Simulation summary

Calculations on Sc4GaC2Pb (P-6m2) with DFT-PBEsol yield a density of states within about 0.2 eV of the Fermi level of 0.362 states/eV per atom, a shear modulus (Hill average) of 63.84 GPa, a Young's modulus (Hill average) of 156.4 GPa, an elastic constant C11 of 198.7 GPa, an elastic constant C12 of 61.25 GPa and an elastic constant C13 of 37.29 GPa.

Calculations on Ta (Cccm) with DFT-r2SCAN yield a density of states within about 0.2 eV of the Fermi level of 0.779 states/eV per atom.

With rSCAN, we obtain for NiPtFeMn (P4mm) (remark: not the ground state) a density of states within about 0.2 eV of the Fermi level of 0.762 states/eV per atom, a mean Fermi velocity of 3.028 10⁵ m/s, a spin polarisation near the Fermi level of -63.95 % and a largest spin moment on one atom of 3.852 μB.

Calculations on TiRh7 (Fm-3m) with MS-B86bl (remark: doubtful: the k-mesh, or the interpolation on it, may be too coarse) yield a density of states within about 0.2 eV of the Fermi level of 0.818 states/eV per atom.

Calculations on Mo2Cr4W (R-3m) with SG4 yield a density of states within about 0.2 eV of the Fermi level of 0.672 states/eV per atom.

Calculations on Al5CuMn4 (P4/mmm) with DFT-PBEsol yield a density of states within about 0.2 eV of the Fermi level of 0.501 states/eV per atom, a spin polarisation near the Fermi level of -32.39 %, a largest spin moment on one atom of 2.237 μB, a magnetocrystalline anisotropy (positive for an easy axis) of 0.119 meV/atom, a magnetocrystalline anisotropy per volume (positive for an easy axis) of 1.500 MJ/m³ and an orbital moment of the most magnetic element of 0.030 μB.

With DFT-PBEsol, we obtain for Ag3Cu3La2Sr (P-62m) a density of states within about 0.2 eV of the Fermi level of 0.645 states/eV per atom.

With N12, we obtain for V3Al2C2N3 (R3m) a density of states within about 0.2 eV of the Fermi level of 0.402 states/eV per atom.

Calculations on PtSnTiTe6 (Cm) (biaxially strained by -2.4% in the (010) plane) with r2SCAN+rVV10 yield a density of states within about 0.2 eV of the Fermi level of 0.179 states/eV per atom, an energy relative to the unstrained cell of 6.695 meV/atom and a mean in-plane stress, positive in tension of -1.550 GPa.

Calculations on Co6TaTi (Fm-3m) with DFT-PBEsol yield a density of states within about 0.2 eV of the Fermi level of 1.165 states/eV per atom, a shear modulus (Hill average) of 136.7 GPa, a Young's modulus (Hill average) of 348.4 GPa, an elastic constant C11 of 374.4 GPa, an elastic constant C12 of 198.6 GPa and an elastic constant C44 of 183.8 GPa.

Calculations on Sr4Se3 (R-3m) with optB86b-vdW yield a density of states within about 0.2 eV of the Fermi level of 0.278 states/eV per atom.

Calculations on WC (P213) with DFT-HSE06 yield a density of states within about 0.2 eV of the Fermi level of 0.340 states/eV per atom.